Calculated properties

Sc3HfN4 (Pm-3m) / G₀W₀@r2SCAN (remark: a lower bound) / hot-hole lifetime at 2 eV (G0W0): 32.9 fs / hot-hole inelastic mean free path λh at 2 eV from one-shot GW: 14.9 nm
Lu3HfN4 (Pm-3m) / G₀W₀@r2SCAN (remark: a lower bound) / hot-hole lifetime at 2 eV (G0W0): 32.9 fs / hot-hole inelastic mean free path λh at 2 eV from one-shot GW: 14.6 nm
Zn3AsS2 (Imm2), start: r²SCAN / G₀W₀@r2SCAN / hot-hole lifetime at 2 eV (G0W0): 2.5 fs / hot-hole inelastic mean free path λh at 2 eV from one-shot GW: 0.9 nm / G0W0 electron inelastic mean free path at 5 eV: 2.1 nm
Pd5Te4 (Pmm2), start: r²SCAN / G₀W₀@r2SCAN / hot-hole lifetime at 2 eV (G0W0): 4.0 fs / hot-hole inelastic mean free path λh at 2 eV from one-shot GW: 0.6 nm / G0W0 electron inelastic mean free path at 5 eV: 1.4 nm
Sc3ZrN4 (Pm-3m) / G₀W₀@r2SCAN (remark: a lower bound) / hot-hole lifetime at 2 eV (G0W0): 32.9 fs / hot-hole inelastic mean free path λh at 2 eV from one-shot GW: 14.5 nm